Calculated properties

Within PBEsol, the (11-20) facet of SnCuDy [P6$_{3}$mc, hexagonal] (4.5 Å slab) is found to have a DOS near E$_{F}$ (about ±0.2 eV) of 2.995 states/eV per atom, a spin polarisation in the vicinity of the Fermi level of -77.97 % and a largest on-site spin moment of 4.612 Bohr magnetons.
Within r2SCAN, a neutral P vacancy (site 4 of 5) in a sheet of AsP5 (30-atom cell, As-rich) is found to have a formation energy E$_{f}$ of 1.79 eV.
Within rVV10, Cl substituting for S (site 1 of 3) in Ta4MoS3Se7 [Cm] (1 in 9) is found to have a DOS near E$_{F}$ (about ±0.4 eV) of 0.554 states/eV per atom.
A 2D form of AlCrSe$_{3}$ [P2$_{1}$/m, monoclinic] (1-layer-thick film) was studied in PBEsol+U+SOC, where its E$_{vac}$ − E$_{VBM}$ equals 5.63 eV.
$\mathrm{Vac_{O}}^{0}$ (3-fold site) in KRbI$_{2}$O$_{6}$ [Pm, monoclinic] (30 atoms/cell) was studied in r2SCAN, where its calculated largest energy gap near the Fermi level equals 2.324 eV and its calculated E$_{LUMO}$ − E$_{HOMO}$ equals 2.324 eV.
Within TM, $\mathrm{Hf_{Sr}}^{0}$ in strontium hafnate (SrHfO$_{3}$) [R-3c, rhombohedral] (40-atom supercell, referenced to the pure elements) (remark: doubtful: it includes the strain energy of another functional's geometry) is found to have a formation energy E$_{f}$ of 4.84 eV.
Pd$_{3}$Sc$_{2}$Mg [P4/mmm, tetragonal] was studied in WC, where its cell volume per atom equals 16.9 Å^3/atom.
A sheet of Hf3PtS8 [P2/m] (2 layers) was studied in HSE12, where its E$_{vac}$ − E$_{VBM}$ equals 6.99 eV.
The (100) facet of Al$_{3}$In$_{2}$P$_{2}$As$_{3}$ [C2, monoclinic] (9.1 Å slab) was studied in vdW-DF (remark: doubtful: it includes the strain energy of another functional's geometry), where its γ$_{surf}$ equals 0.86 J/m2.
Within HSE06, Li2O [P42/mnm] is found to have a calculated energy band gap of 5.21 eV. In experiments on Li2O (Fm-3m), the band gap is 8.0 eV (single crystal).
A neutral Na vacancy (site 1 of 2) in KNa2YCl6 [R3] (30-atom cell) was studied in r2SCAN+D3(BJ), where its calculated largest energy gap near the Fermi level equals 5.700 eV and its calculated E$_{LUMO}$ − E$_{HOMO}$ equals 0.000 eV.
$\mathrm{Au_{Ni}}^{0}$ in AuNiCa$_{2}$N [P4/mmm, tetragonal] (30 atoms/cell) was studied in r2SCAN, where its DOS near E$_{F}$ (about ±0.4 eV) equals 0.472 states/eV per atom.
Within r2SCAN, $\mathrm{In_{Ga}}$ (site 2 of 3) in Ga$_{8}$RuZr$_{2}$ [P4/mmm, tetragonal] (sublattice concentration 1/32) is found to have a unit-cell edge length a of 4.174 angstrom, a c-axis lattice parameter of 10.81 angstrom, an average nearest-neighbor distance at the 12-coordinate dopant site of 2.983 angstrom and a volume change per atom of 0.937 %.
Within r2SCAN+rVV10, $\mathrm{In_{Sn}}$ (site 1 of 2) in Sn$_{2}$ReMoS$_{8}$ [P1, triclinic] (sublattice concentration 1/6) is found to have a DOS near E$_{F}$ (about ±0.4 eV) of 0.342 states/eV per atom.
$\mathrm{Cu_{Pt}}$ in NiPtRhW [I-4m2, tetragonal] (sublattice concentration 1/8) was studied in HSE06, where its DOS near E$_{F}$ (about ±0.4 eV) equals 0.409 states/eV per atom.
The (110) surface of VNbO4 [C2/m] (7.3 Å film) was studied in HSE06, where its largest on-site spin moment equals 1.618 Bohr magnetons.
Po$_{2}$Bi$_{2}$S [R-3m, rhombohedral] was studied in PET-MAD-S 1.6+D3(BJ) (machine-learned potential), where its bulk modulus equals 36 GPa.
Within r2SCAN, $\mathrm{Sb_{Te}}$ (site 2 of 4) in Cd$_{3}$STe$_{2}$ [P1, triclinic] (sublattice concentration 1/8) is found to have an energy of substitution of 1.68 eV.
Within LDA, chalcopyrite magnesium silicon arsenide is found to have a cell volume per atom of 22.8 Å^3/atom.
Within r2SCAN, $\mathrm{Vac_{In}}^{0}$ (site 3 of 4) in Al$_{3}$In$_{4}$P$_{5}$Sb$_{2}$ [Cm, monoclinic] (42 atoms/cell) is found to have an avg. 1NN radial relaxation around the defect (+ outward, − inward) of -0.352 angstrom and a displacement d$_{max}$ of the most displaced host atom of 0.592 angstrom.
The (010) facet of RhZrMg [Pnma, orthorhombic] (9.4 Å slab) was studied in r2SCAN+SOC (remark: doubtful: it includes the strain energy of another functional's geometry), where its γ$_{surf}$ equals 1.42 J/m2.
Within vdW-DF-cx, the (100) surface of Au6AgIn2 [P42/mnm] (8.9 Å film) is found to have a DOS near E$_{F}$ (about ±0.2 eV) of 0.327 states/eV per atom.
Within PBEsol, $\mathrm{Vac_{Mo}}^{0}$ (site 3 of 4) in Mo$_{15}$Ta [Pm-3m, cubic] (tantalum-rich, 32 atoms/cell) is found to have a formation energy E$_{f}$ of 3.36 eV.
Within HSE12s, a (110) slab of IrTiO$_{4}$ (~9 Å thick ({100} of the parent tetragonal lattice), outermost O replaced by S) is found to have a DOS near E$_{F}$ (about ±0.2 eV) of 0.253 states/eV per atom.
Sn$_{2}$ScNaO$_{6}$ [R3, rhombohedral] was studied in mBJ, where its calculated energy band gap equals 3.79 eV.
$\mathrm{Vac_{Ni}}^{0}$ in Al$_{5}$NiPdCa [Imm2, orthorhombic] (32-atom supercell, referenced to the pure elements) was studied in PBEsol, where its formation energy E$_{f}$ equals 1.93 eV.
$\mathrm{As_{Se}}$ (site 4 of 5) in Hf$_{4}$S$_{2}$Se$_{5}$Te [Pm, monoclinic] (sublattice concentration 1/20) was studied in HSE06+D3(BJ), where its energy of substitution equals 2.45 eV.
NiCo$_{2}$Fe$_{3}$ [P4mm, tetragonal] was studied in HSE06, where its total magnetic moment per atom equals 2.18 Bohr magnetons per atom.
Within r2SCAN, a neutral V vacancy in Y2VIr3 [R-3m] (24-atom cell) is found to have an avg. 1NN radial relaxation around the defect (+ outward, − inward) of 0.033 angstrom and a displacement d$_{max}$ of the most displaced host atom of 0.095 angstrom.
The (101) facet of Ir$_{5}$MoV$_{4}$ [P4/mmm, tetragonal] (5.4 Å slab) was studied in r2SCAN, where its DOS near E$_{F}$ (about ±0.2 eV) equals 0.984 states/eV per atom.
AuTeH [P-1, triclinic] was studied in HSE06+D3(BJ), where its DOS near E$_{F}$ (about ±0.4 eV) equals 0.098 states/eV per atom.
Cd2Si2PAs3 [C2] was studied in PBEsol, where its harmonic mean of the directional hole effective masses equals 0.147 m₀, its G$_{H}$ equals 34.46 GPa, its Young's modulus (Voigt–Reuss–Hill average) equals 89.07 GPa, its Voigt-Reuss-Hill Poisson ratio ν$_{VRH}$ equals 0.292, its polycrystalline longitudinal elastic wave velocity v$_{l}$ equals 4.919 km s⁻¹ and its transverse acoustic velocity v$_{T}$ in polycrystalline form equals 2.665 km s⁻¹.